Simulation summary

According to PBE0-D3(BJ)//ωB97X-D3(BJ), the gas-phase ion-pair formation e⁻ + AsH(iPr) → AsH⁻ + iPr⁺ + e⁻ (remark: not checked against measurements) has a thermochemical threshold energy at 0 K of 8.59 eV.
At the r2SCAN+rVV10 level, a free-standing (001) slab of monoclinic (P21/c) ZrO2 with 6 cation layers (H2O coverage of 3 per 27 Å² on each side) (remark: not checked against measurements; some molecules are loosely bound and turn easily; sensitive to the arrangement of H) shows a mean cation Bader charge in cation layer 1 (counted from the face with the higher vacuum level) of 2.68 e, a mean cation Bader charge in cation layer 2 (counted from the face with the higher vacuum level) of 2.67 e, a mean cation Bader charge in cation layer 3 (counted from the face with the higher vacuum level) of 2.67 e, a mean cation Bader charge in cation layer 4 (counted from the face with the higher vacuum level) of 2.67 e, a mean cation Bader charge in cation layer 5 (counted from the face with the higher vacuum level) of 2.68 e and a mean cation Bader charge in cation layer 6 (counted from the face with the higher vacuum level) of 2.70 e.
At the PBE0-D3(BJ) level, the gas-phase reaction ZrCp(OEt)3 → ZrCp(OEt)2 + OEt (remark: not checked against measurements) shows a bond dissociation enthalpy at 298 K of 424.0 kJ/mol and a reaction entropy at 298 K and 1 bar of 195 J/(mol K).
According to transition-state theory on HSE06-D3(BJ)//r2SCAN+rVV10 with a ωB97M-V cluster correction, the etch step (*Si)SiHF2 + H2O(g) → *SiH + SiHF2(OH)(g) (H2O breaking the last Si-Si back bond) on hydrogen-terminated silicon (111) with one Si-H bond per top-layer atom (A_cell = 1.15 nm²) (remark: r2SCAN+rVV10 missed its lab check on barriers) has a log10 of the rate of crossing the barrier in s⁻¹ (from the gas at 1 Torr, per free site, 25 °C) of -17.1, a log10 of the rate of crossing the barrier in s⁻¹ (from the gas at 1 Torr, per free site, 250 °C) of -8.8, a log10 of the rate of crossing the barrier in s⁻¹ (from the gas at 1 Torr, per free site, 600 °C) of -4.3, a log10 of the rate constant of crossing the barrier in s⁻¹ (from the adsorbed state, 25 °C) of -10.9 and a log10 of the rate constant of crossing the barrier in s⁻¹ (from the adsorbed state, 250 °C) of -1.7.
At the LAK on r2SCAN geometries level, an O atom (bonded to 1 In and 2 Zn; 2.84 Å from the defect) at interstitial H (charge -1; as H on metal; nearest metals In at 1.8 Å, In at 2.1 Å, Ga at 3.3 Å, Zn at 3.4 Å and In at 3.6 Å) in amorphous In-Ga-Zn-O (In:Ga:Zn = 2:2:1) (remark: such values missed their lab check; a learned potential made the glass; usually not the lowest form at this charge) shows a quadrupole coupling C_Q of ¹⁷O of 4.19 MHz.
At the ωB97X-D3(BJ) level, the reactant complex of the gas-phase protolysis Rh(cod)Cp + HCl → Rh(cod)Cl + CpH (singlet; cod: 1,5-cyclooctadiene) shows an entropy at 298 K and 1 bar relative to the separated reactants of -137.9 J/(mol K) and a total Hirshfeld charge on the first reactant's atoms of 0.04 e.
At the PBEsol ΔSCF on r2SCAN+rVV10 geometries level, a surface Ge atom (bonded to 3 Ge, and to Cl of the adsorbate; 0.5 Å below the adsorbate-free surface's top heavy atom) beside reacted ClF3 (split into Cl (on Ge) and 3 × F (on Ge)) on bare Ge(100), with buckled dimers (p(2×2)) (coverage 0.78 per nm²) (remark: a 3p hole stands in for the 3d one; other products may be lower) shows a core-level Ge 3d5/2 binding energy (from the vacuum level of the adsorbate-free surface, calibrated to one measured line) of 34.27 eV and a core-level Ge 3d5/2 binding-energy shift (relative to the substrate's own line) of 0.44 eV.
According to r2SCAN on r2SCAN+rVV10 geometries, a surface O atom (bonded to 5 Al; 2.1 Å below the adsorbate-free surface's top heavy atom; one of 3 alike) beside reacted SiMeCl3 (split into CH3Cl2Si (on Al and O) and Cl (on Al)) on pristine (0001) facet of α-phase Al2O3 (areal coverage of 0.73 per square nanometer) (remark: other products may be lower) has a Bader charge of O (ground state) of -1.70 e, a Bader charge of O (with the core hole, counting its charge) of -0.99 e and a range of the initial-state O 1s shifts over the like atoms (highest less lowest) of 0.28 eV.